Calculated properties

Crystal, Symmetry, Method, Saturation magnetization [T], Spin polarization of the density of states at the Fermi level [%]
MnNi15Al4, "P4/mmm, No. 123", DFT-r2SCAN, 0.48, -44